Simulation summary

* orthorhombic Ag2HgSiSe4 (Pmn2_1): MACE-MPA-0 (machine-learned potential) arithmetic mean of the Voigt and Reuss shear moduli 12.07 GPa, polycrystalline Young's modulus (Hill) 33.06 GPa, Poisson's ratio (Voigt–Reuss–Hill average) 0.370, polycrystalline longitudinal sound velocity 3.152 km/s, transverse wave speed c_T in a polycrystalline solid 1.434 km/s, Θ_D (elastic) 160.7 K